[HSE06] ordered Mg0.5Cd0.5O (I41/amd, #141): computed band gap = 2.04 eV
[DD-RSH-CAM with spin-orbit coupling] Cd2MgTe3 (Cc, #9): computed band gap = 2.35 eV